crystal & system & functional & remark & (+3/+1) charge transition level above the VBM of amorphous HfO₂ [eV] \\
\hline
H-decorated O vacancy near the interface of amorphous HfO₂ on amorphous Al₂O₃ & at a depth of 0.9 Å in amorphous HfO₂ from interface 1 & HISS & one site in one model; the passivant doesn't stay bonded at the defect; includes a wider rearrangement of the stack; the same calculation in HSE06 missed its lab check & 3.73 \\